First-principles data

Task: estimate the TASK on r²SCAN+rVV10 geometries result for HfS2 (P-3m1) with P on 5.56% of the S sites (1.7×10²¹ cm⁻³) (bulk layered crystal, periodic array of neutral dopants, at the undoped r2SCAN+rVV10 lattice, no spin-orbit coupling) (remark: the same calculation in HSE06 missed its lab check).
Answer: hole optical mass from rigid-band filling of the pure host to the same carrier concentration 0.954 m_e and unscreened ħω_p (undoped host, rigid bands, same hole concentration) 1.55 eV

Task: estimate the DFT-HSE06 result for the Fe<sub>i</sub> defect in tetragonal O<sub>2</sub>Zr (remark: a lower state may be missing; less sure for a partly filled d or f shell; the host's gap may be too narrow; this method missed its lab check).
Answer: (0/2-) CTL above the VBM 5.36 eV and (0/2-) CTL below the CBM 0.34 eV

Q: What does rev-vdW-DF2//r²SCAN+rVV10 give for RuO4 adsorbed on Si(100)-(2×1), with one F on each dimer atom (coverage 0.85 per nm², reacted: split into RuO2 (on Si) and 2 × O (on Si), 2 Ru-O bonds opened) (remark: not checked against measurements; other products may be lower)?
A: The reactive adsorption energy from the gas (negative if exothermic) is -6.82 eV.

Q: What does optB88-vdW//rev-vdW-DF2 give for SiH<sub>4</sub>* dissociating into SiH<sub>3</sub>* and H* on Ru/Si-terminated RuSi (CsCl type) (110) precovered with 3.1 PF<sub>3</sub> per square nanometre (A = 0.97 nm²) (remark: the same calculation in rev-vdW-DF2 missed its lab check on clean surfaces' barriers)?
A: The activation energy (E<sub>a</sub>) relative to the adsorbed reactant state is 0.30 eV, the reverse activation barrier from the separately adsorbed products is 0.48 eV, the apparent activation barrier, referenced to the gas-phase reactant is -0.81 eV and the transition-state energy relative to that on the clean surface, both referenced to the gas phase is 0.20 eV.

Task: estimate the DFT (LDA) result for Pr-doped tetragonal (P42/nmc) Hf<sub>0.5</sub>Zr<sub>0.5</sub>O<sub>2</sub> with Pr on 12.5% of cation sites and compensating vacancies on 3.12% of O sites (relaxed lattice parameters and positions (zero stress), one Hf<sub>14</sub>Zr<sub>14</sub>Pr<sub>4</sub>O<sub>62</sub> SQS, no configurational averaging) (remark: not checked against measurements).
Answer: minimum pseudocubic lattice parameter 5.085 angstrom, intermediate pseudocubic lattice constant 5.089 angstrom and longest pseudocubic lattice parameter 5.115 angstrom

Q: What does PBEsol on rescaled r²SCAN geometries give for decohesion between adjacent (110) planes in tetragonal Al<sub>3</sub>Ta [I4/mmm] (D0₂₂-type, 1.36 Å plane spacing at the cut, a pure-Al and a mixed Ta-Al fracture face) (remark: not checked against measurements)?
A: The work of cleavage into two relaxed (1×1) surfaces is 4.28 J m⁻².

Q: What does DFT-r2SCAN give for a Ge vacancy near the SiO<sub>2</sub>/strained Si<sub>0.75</sub>Ge<sub>0.25</sub>(001) interface (in-plane lattice parameter of Si) (E<sub>F</sub> at the VBM of Si<sub>0.75</sub>Ge<sub>0.25</sub>, vs. Ge, 4.7 Å into the Si<sub>0.75</sub>Ge<sub>0.25</sub> from interface 2, site bonded to 1 Ge + 3 Si) (remark: one site in one model; not checked against measurements)?
A: The formation energy of the +2 charge state is 4.14 eV, the formation energy of the +1 charge state is 3.64 eV and the formation energy of the -2 charge state is 4.16 eV.

Q: What does DFT-r2SCAN give for cobalt interstitial in amorphous Na<sub>2</sub>Si<sub>2</sub>O<sub>5</sub> (charge state +1, E<sub>F</sub> at midgap, averaged over the lowest-energy site of each cell) (remark: not checked against measurements; a learned potential made the glass)?
A: The solution energy with respect to elemental bulk Co is 1.44 eV and the dissolution energy with respect to a free Co atom is -3.19 eV.